compound	system	theory	remark	Gibbs energy of the third reaction intermediate (adduct) minus the summed Gibbs energies of the individual reactants at 25 °C [kJ mol⁻¹]	ΔG of the product complex vs. separated reactants (25 °C) [kJ mol⁻¹]
reaction of H<sub>3</sub>O⁺(aq) with the SiO<sub>2</sub> model cluster Si(OH)F<sub>2</sub>-OSiH<sub>3</sub> that hydrolyzes the Si–O bond	6 added explicit waters, c(etchant) = 1 mol/L, along the associative path	r2SCAN-D4/SMD//B3LYP-D4	this method missed its lab check; probably too high, as the hydronium must stay beside the bond	49.0	26.3